strontium lanthanum iron oxide (Sr3LaFe4O12) (space group R-3c) | r2SCAN+U | enthalpy of formation: -2.4 eV/atom
rubidium cobalt chloride (RbCoCl3) (space group P6_3/mmc) | r2SCAN+U+rVV10 | calculated smallest valence-to-conduction band separation at the same k-point: 2.95 eV
BeSiN2 (space group Cm) | hybrid DFT (HSE06) | calculated smallest valence-to-conduction band separation at the same k-point: 5.30 eV
intermetallic NaPdIn (space group P4/nmm) | DFT (r2SCAN) | total magnetic moment per atom: 0.0 Bohr magnetons per atom